Calculated properties

Compound & Space group & Case & Functional & Remark & Result \\
\hline
bare hexagonal La2O3(0001) & - & ordered monolayer of the sulfonic acid C10H5F17O3S (R-SO3H → RSO3* + H*, R = 1H,1H,2H,2H-perfluorodecyl, H* on a surface anion), 2.49 molecules per nm², 1 per cell & rev-vdW-DF2 & this kind of calculation missed its lab check; such tilts were far too large; includes a rearrangement of the surface & inclination of the molecular tails to the surface normal 51 deg \\
sinoite (disilicon dinitride oxide) & - & F(O)-P(Si) complex, in its lowest form at each charge & DFT-r2SCAN & not checked against measurements & relaxation volume of the defect with charge -2, electron chemical potential at the VBM 21.1 Å³; defect relaxation volume in charge state -2 at EF = E_CBM -0.2 Å³; dE_f/dε_∥ ((001) biaxial strain, tension positive, charge state -2, EF = E_VBM) -273 meV/%; dE^f/dε under [100] uniaxial tension, charge state -2, EF = EV -99 meV/% \\
the product complex of the gas-phase oxygen transfer Rh(acac)(cod) + N2O → RhO(acac)(cod) + N2 & - & singlet; acac: acetylacetonate, cod: 1,5-cyclooctadiene & ωB97M-V//ωB97X-D3(BJ) & not checked against measurements; spin-contaminated & enthalpy relative to the separated reactants at 298 K 32.9 kJ mol⁻¹ \\
non-crystalline Ta2O5 carrying 4.7 OH per nm² of surface & - & C atom (in C6H17HfN2O; bonded to 3 H and C; one of 2 alike) of the adsorbed product of the step O-Hf(NEtMe)3* + H2O → O-Hf(NEtMe)2(OH)* + HNEtMe (earlier: Hf(NEtMe)4 binds at O-H and loses NEtMe as HNEtMe), coverage 0.79 per nm² & r2SCAN+rVV10 & one small patch, and a learned potential made the glass; the surface is metastable, as it has a lower form; the product may have lower forms & d_C-H 1.09 Å; C–C bond length 1.53 Å; height above the topmost non-hydrogen atom of the adsorbate-free surface 1.2 Å \\
wurtzite ZnO(10-10) bearing 11.9 F per nm² after fluorination & - & surface F atom (bonded to 3 Zn; 1.2 Å below the adsorbate-free surface's top heavy atom) beside reacted ClF3 (split into ClF2 (on O and Zn) and F (on Zn)), coverage 0.75 per nm² & PBEsol ΔSCF on r2SCAN+rVV10 geometries & its lab check passed, but had no case like this; the surface is metastable, as it has a lower form; other products may be lower & F 1s BE (vs. E_vac of the adsorbate-free surface, one-point calibration to experiment) 691.23 eV \\
a-InGaZnO (In:Ga:Zn = 2:3:1) & - & O atom (bonded to 3 Ga; to 3 Ga and 1 Zn without the defect; 2.47 Å from the defect) at an O vacancy holding one H (charge -1; as H on metal; the missing O was bonded to 3 In and 1 Ga; nearest metals Ga at 2.0 Å, In at 2.3 Å, In at 2.3 Å, In at 2.4 Å and Ga at 2.8 Å) & DFT-r2SCAN & not checked against measurements; a learned potential made the glass; it may ionize in a larger cell; metals trap two of the electrons, and in HSE06 such forms are almost never as stable as charge +1; includes a lasting rearrangement of the glass; without the cell's charged background, about 0.2 eV higher per unit of positive charge; with the core hole its sign may differ & initial-state O 1s core-level shift (CLS) from the mean O binding energy in the defect-free film 0.06 eV; ΔEB(O 1s, initial state) with respect to the same site in the defect-free cell -0.25 eV \\
gallium mononitride (GaN) & - & Mn(Ga)-Sn(Ga) complex, net spin 3 μB at charge +2 and 4 μB at charge +1 & DFT-r2SCAN & the pair isn't bound at some charges; from an extrapolated curve; such barriers missed their lab check, and real ones can be far lower & classical electron-capture energy barrier from the crossing of the configuration-coordinate curves, initial charge +2 0.72 eV \\
a-InGaZnO (In:Ga:Zn = 3:2:1) & - & O atom (bonded to 1 In and 2 Ga; to 2 In and 2 Ga without the defect; 3.05 Å from the defect) at interstitial H (charge +1; as a hydroxyl; nearest metals Ga at 2.4 Å, Zn at 2.5 Å, Ga at 2.8 Å, Zn at 2.9 Å and Ga at 3.1 Å) & LAK on r2SCAN geometries & such values missed their lab check; a learned potential made the glass & C_Q(¹⁷O) 5.20 MHz \\
elemental silicon (Si) & - & Zn(Si) center & DD-RSH-CAM & a further charge may be stable & upper limit of the stable charge-state range 0.00 e \\
a-InGaZnO (In:Ga:Zn = 1:3:2) & - & Ga atom (neighbours O at 1.82, 1.82, 1.83 and 1.84 Å; nearest metal Ga at 2.81 Å; 2.44 Å from the defect) at interstitial H (charge +1; as a hydroxyl; nearest metals Ga at 2.4 Å, Zn at 2.6 Å, Ga at 2.7 Å, Ga at 2.9 Å and Zn at 3.0 Å) & LAK ΔSCF on r2SCAN geometries & not checked against measurements; a learned potential made the glass; without the cell's charged background, about 0.2 eV higher per unit of positive charge & ΔBE(Ga 2p) relative to the Ga mean in the defect-free film 0.46 eV \\
the Σ9 (221)[1-10] symmetric tilt grain boundary in fcc Cu & - & pulled along its normal at 0 K with the lateral lattice held, 40-site bicrystal 2.5 Å across at its narrowest with boundaries 12 Å apart, 450 eV cutoff, strain counted from the clean bicrystal's length, tension positive & DFT-PBEsol & - & normal component of stress at 13.5% extension 13.1 GPa; normal component of stress at 15% extension 14.0 GPa; normal component of stress at 18% extension 16.0 GPa \\
homogeneous gas reaction in which Ti(CH3)Cl3 and Al(C2H5)3 swap ligands to yield Ti(C2H5)Cl3 and Al(C2H5)2(CH3) & - & - & PW6B95-D3(BJ)//ωB97X-D3(BJ) & not checked against measurements & reaction enthalpy ΔHr (298 K) -15.2 kJ mol⁻¹ \\
alpha-quartz silicon(IV) oxide & P3221, #154 & C(O)-Li(i) complex, net spin 2 μB at charge +1 and 1 μB at charge 0, in a metastable form at charge 0 & DD-r2SCAN & the pair isn't bound at some charges & donor level (0/+) above Ev 5.28 eV; donor level (0/+) below Ec 5.30 eV \\
m-ZrO2(001) with 7.5 bridging OH nm⁻², after Br substitution of 3.7 OH nm⁻² & - & reaction OH(surface) + 1/2 Br2(g) → Br(surface) + 1/2 O2(g) + 1/2 H2(g), 1.07 nm² cell & HSE06//r2SCAN+rVV10 & not checked against measurements & integral reaction energy at this coverage, averaged from zero coverage 2.07 eV \\
reaction of [Zr(OH)2(H2O)6]²⁺ with C10H16N2O8 in water to give [Zr(C10H14N2O8)(H2O)2]²⁺ and 6 H2O & - & ligand, in any protonation state: ethylenediaminetetraacetate & PBE0-D3(BJ)/SMD//B3LYP-D4 with 12 explicit outer waters & not checked against measurements, and ωB97M-V/SMD's mean absolute error on binding constants is 2.5 log units; a species often fell apart among outer waters & base-10 logarithm of the equilibrium constant at 25 °C 20.5 \\
alpha-aluminium oxide & R-3c, #167 & Ga(Al)-Zr(Al) complex, charge 0, spin 1/2, about C1 symmetry, nucleus: Zr with 6 O at 2.00 to 2.19 Å, part of the defect and with the most spin & r2SCAN on HSE06 geometries & this charge is never the stable one & integrated spin magnetization in the atom's Voronoi volume 0.697 electrons \\